First-principles data

Formula	Symmetry	Case	measured	Functional	Result
SrCaY2Au4Zn4	C2/m	-	-	PBEsol	mass density 8.695 g/cc; avg. NN distance r_NN 2.772 Å; a 16.71 Å; lattice parameter b 4.502 Å; unit-cell edge length c 7.758 Å; β (conventional cell) 117.5 deg
HgCd₃S₂Se₂	Pmm2	-	-	HSE06	mass density 5.775 g/cc; avg. NN distance r_NN 2.586 Å; a 4.261 Å; lattice parameter b 4.261 Å; unit-cell edge length c 12.03 Å; average distance from the Cd site to its 4 nearest neighbors 2.605 Å
CsRbKP	F-43m	-	-	r2SCAN	mass density 3.375 g/cc; avg. NN distance r_NN 3.585 Å; a 8.280 Å; average distance from the P site to its 8 nearest neighbors 3.585 Å
FePtNi	I4mm	-	-	PBEsol	mass density 13.80 g/cc; avg. NN distance r_NN 2.521 Å; a 2.648 Å; unit-cell edge length c 10.63 Å; average distance from the Pt site to its 12 nearest neighbors 2.639 Å
C₄F₁₂P₂	P-1	at 1.5 GPa	-	r2SCAN+D3(BJ)	mass density 2.577 g/cc; avg. NN distance r_NN 1.400 Å; shortest P nearest-neighbour distance 1.899 Å; maximum distance from P to its first-shell neighbors 1.908 Å
ScInTe₃	P2₁/m	-	-	r2SCAN	mass density 5.193 g/cc; avg. NN distance r_NN 2.805 Å; a 7.410 Å; lattice parameter b 4.311 Å; unit-cell edge length c 11.32 Å; β (conventional cell) 106.3 deg
Zr4SbC2As	P-6m2	-	-	r2SCAN	mass density 7.047 g/cc; avg. NN distance r_NN 2.484 Å; a 3.462 Å; unit-cell edge length c 13.29 Å; average distance from the Sb site to its 12 nearest neighbors 3.246 Å
CsPbCl3	Cmcm	-	CsPbCl3 (cubic perovskite, Pm-3m): density = 4.168 g/cm³ (323 K, X-ray)	HSE06	mass density 4.218 g/cc; avg. NN distance r_NN 3.023 Å; a 4.367 Å; lattice parameter b 14.73 Å; unit-cell edge length c 10.93 Å; mean interatomic distance between chlorine and its 2 nearest neighbouring atoms 2.919 Å